Computed values

Calculations on Sn3Si5GeC3 [Cm] with HISS+SOC yield a theoretical energy gap of 0.68 eV.
Calculations on ordered Sn<sub>0.5</sub>Ge<sub>0.5</sub>O [P4mm] with HSE yield a theoretical energy gap of 1.47 eV.
Calculations on Nb<sub>4</sub>Si<sub>3</sub>GeS<sub>4</sub> [I-42m] with rVV10 yield a mean atomic volume of 16.3 Å³ per atom.
With DFT-LDA, we obtain for HfZrCN [Pmm2] a formation energy per atom of -1.48 eV atom⁻¹.
With r²SCAN, we obtain for MgCd<sub>3</sub>S<sub>3</sub>Se [P3m1] (3 GPa) (remark: without LO-TO splitting) a highest phonon wavenumber at q = 0 (without LO–TO splitting) of 338 cm⁻¹.
With r²SCAN, we obtain for Ga<sub>3</sub>BNP<sub>3</sub> [Cm] (at the lattice parameters of Ga<sub>3</sub>BNAs<sub>3</sub>) (remark: without LO-TO splitting) a highest phonon wavenumber at q = 0 (without LO–TO splitting) of 718 cm⁻¹.
Calculations on CsAcSeTe [R3m] with r²SCAN yield a frequency of the lowest Γ-point optical mode (negative values denote imaginary frequencies) of 47.73 cm⁻¹, a mean high-frequency relative permittivity of 4.782, a long-wavelength refractive index n<sub>∞</sub> averaged over polarisation directions of 2.187 and a Δn (n<sub>e</sub> − n<sub>o</sub>) of -0.203.
With GGA-PBEsol, we obtain for InBSb2 [P-4m2] (-0.8% uniaxial strain along [001]) an a-axis lattice constant of 4.064 Å, a lattice constant c of 6.123 Å, a theoretical density of 6.060 g cm⁻³, an average nearest-neighbour interatomic distance of 2.461 Å, a shortest center-to-vertex distance in the In coordination polyhedron of 2.749 Å and a distance from In to its farthest first-shell neighbor of 2.749 Å.